Computed values

According to rev-vdW-DF2, PtF2 adsorbed on Pt(111) has a shortest bond from adsorbate Pt to surface Pt of 2.61 Å, a shortest bond from adsorbate F to surface Pt of 2.27 Å and a longest Pt-F bond length within the adsorbate of 1.98 Å.